Computed values

An O atom (bonded to 3 In; 2.44 Å from the defect) at an O vacancy holding two H (charge 0; as two H on metals; the missing O was bonded to 3 In and 1 Ga; nearest metals Ga at 2.1 Å, In at 2.2 Å, In at 2.2 Å, In at 2.3 Å and In at 3.6 Å) in a-InGaO (In:Ga = 3:1) was studied in r2SCAN (remark: not checked against measurements; a learned potential made the glass; with the core hole its sign may differ), where its initial-state ΔBE(O 1s) vs. the O mean in the defect-free film equals -0.35 eV and its initial-state oxygen 1s core-electron binding energy minus that of the same atom without the defect equals 0.04 eV.